DFT results

* pristine (001) facet of m-ZrO₂, surface Zr atom (bonded to 5 O, and to S of the adsorbate; 0.8 Å below the adsorbate-free surface's top heavy atom) beside reacted EtSH (split into C2H5S (on Zr) and H (on O)), adsorption density 0.93 nm⁻²: r2SCAN ΔSCF on r2SCAN+rVV10 geometries (remark: its lab check passed, but had no case like this; the surface is metastable, as it has a lower form; its calibration, in a metal, may not carry over; other products may be lower; less sure for a transition metal in a compound) EB(Zr 3d5/2) (adsorbate-free surface E_vac = 0, calibrated to one experimental line) 187.02 eV